r²SCAN+rVV10 predicts that a film of hexagonal Re (0001) on orthorhombic Si2N2O (010), coincidence cell 3 has a minimum distance across the interface d_min of 2.00 angstrom and an interface dipole Δ of -0.358 eV.
r²SCAN+rVV10 gives RbY(SeO3)2 (Pnma) a r2SCAN+rVV10 work of adhesion W_ad with Ag(111) of 0.43 J m-2.
r²SCAN gives the Ge (110)–Zr5Ge3 interface an interface energy of 0.721 J m-2.
r²SCAN+rVV10 with HSE06 band edges predicts that the hexagonal Co (10-10)/orthorhombic SrCaSi (001) contact (remark: this method failed a lab check: a barrier's change between two metals on one substrate) has an E_c − E_F at the interface of 0.410 eV and an E_F − E_v at the interface of 0.431 eV.
r²SCAN+rVV10 gives C2/c Ta2O5(100) on P63/mmc MoSe2(0001) a work of separation W_sep of 0.432 J m-2, a minimum distance across the interface d_min of 3.06 angstrom and an interface dipole Δ of 0.331 eV.
r²SCAN+rVV10 with HSE06 band edges predicts that the face-centered cubic Al (110)/orthorhombic BaCl2 (001) contact (remark: this method failed a lab check: a barrier's change between two metals on one substrate) has an E_c − E_F at the interface of 2.24 eV and an E_F − E_v at the interface of 4.01 eV.
r²SCAN+rVV10 gives a film of cubic LaRu2 (111) on hexagonal MoS2 (0001) a minimum distance across the interface d_min of 2.62 angstrom and an interface dipole Δ of -1.85 eV.
r²SCAN+rVV10 predicts that a film of hexagonal LaGa2 (0001) on rhombohedral ZnGeO3 (0001) has a minimum distance across the interface d_min of 2.63 angstrom and an interface dipole Δ of 0.360 eV.
r²SCAN+rVV10 predicts that the Ti (0001)/monolayer BiOBr contact (remark: the sheet didn't stay whole) has an energy per unit area to separate the interface into unrelaxed slabs of 3.74 J m-2, an interlayer distance of 2.05 angstrom, a work function Φ of the contact of 4.76 eV and a vacuum level shift on adding the 2D layer of 0.266 eV.
r²SCAN+rVV10 with HSE06 band edges gives the tetragonal Ba2ZnN2 (001)/tetragonal SnO2 (100) heterointerface, coincidence cell 3 a VBO (Ba2ZnN2 relative to SnO2) of 3.33 eV and a CBO (Ba2ZnN2 relative to SnO2) of 1.66 eV.
r²SCAN+rVV10 with HSE06 band edges gives the rhombohedral RbLaS2 (10-14)/cubic PbSe (100) heterointerface a VBO (RbLaS2 relative to PbSe) of -1.85 eV and a CBO (RbLaS2 relative to PbSe) of 1.26 eV.
r²SCAN+rVV10 gives a film of hexagonal Re (0001) on cubic VFeSb (110) (remark: this method failed a lab check: work of separation) a work of separation W_sep of 4.38 J m-2.
r²SCAN+rVV10 with HSE06 band edges predicts that 1L-Mo0.25W0.75S2/1L-MoSe2 has a CBO (Mo0.25W0.75S2 relative to MoSe2) of -0.0926 eV.
r²SCAN+rVV10 gives a film of anti-ThCr2Si2-type La2BiO2 (103) on cubic Ir (111) a work of separation W_sep of 2.27 J m-2, a minimum distance across the interface d_min of 2.15 angstrom and a ΔΦ (La2BiO2 relative to Ir) of -2.17 eV.
r²SCAN+rVV10 with HSE06 band edges predicts that Tl(0001) on YAlO3(001) (orthorhombic perovskite structure) has an E_c − E_F at the interface of 3.23 eV.
r²SCAN gives cubic Na (Im-3m, No. 229) a calculated band gap E_g of 0.00 eV. Experimentally, it has a band gap of 0 eV (bcc, a metal, no gap).